DFT results

V_P near the interface of pseudomorphic In0.5Ga0.5As on InP(001), depth 5.2 Å in InP from interface 1, 4 In nearest neighbours by HSE06 (remark: one site in one model; a metastable level; this method missed its lab check; includes rebonding) -> trap energy ET − Ev in In0.5Ga0.5As band-edge reference, vertical transition 0 → -1 1.07 eV, Franck-Condon relaxation energy in charge state -1 after the vertical transition from 0 0.57 eV, trap energy ET − Ev in In0.5Ga0.5As band-edge reference, vertical transition -1 → 0 0.10 eV, Franck-Condon relaxation energy in charge state 0 after the vertical transition from -1 0.40 eV, 1D configuration coordinate offset ΔQ, charge states 0/-1 15.0 amu^½ Å